Task: estimate the DFT (PBEsol) result for Zr<sub>4</sub>C<sub>3</sub> (C2/m, No. 12).
Answer: bulk modulus 185 GPa

Task: estimate the r2SCAN+rVV10 result for Sn(SCN)<sub>2</sub> (P-1, No. 2).
Answer: bulk modulus 16 GPa

Task: estimate the DFT (PBEsol) result for ZrTi3N4 (Cmmm).
Answer: bulk modulus 288 GPa

Q: What does r2SCAN+U give for ScMo<sub>2</sub>O<sub>6</sub> (P2<sub>1</sub>, No. 4)?
A: The bulk modulus is 215 GPa.

Q: What does r2SCAN meta-GGA give for Mg2IrGa (P63/mmc)?
A: The bulk modulus is 104 GPa.

Q: What does r2SCAN meta-GGA give for Pd<sub>4</sub>AuCd<sub>3</sub> (Pmmm, No. 47)?
A: The bulk modulus is 137 GPa.

Q: What does r2SCAN meta-GGA give for CdUO4 (Cmmm)?
A: The bulk modulus is 133 GPa.

Q: What does r2SCAN meta-GGA give for Rb<sub>2</sub>SrBr<sub>4</sub> (Pbam, No. 55)?
A: The bulk modulus is 15 GPa.